DFT results

Crystal	Space group	Method	Result
BaSrPtAl	R3m	r²SCAN+rVV10	magnetisation 0.055 T; spin polarisation at Fermi level -23 %
Fe2AlO4 spinel	-	r²SCAN	magnetisation 1.49 T; spin polarisation at Fermi level -100 %
monoclinic Co3In2O8	#12	r²SCAN	magnetisation 0.086 T; spin polarisation at Fermi level -100 %
Na2PaBr6	P42/mnm	r²SCAN+rVV10	magnetisation 0.039 T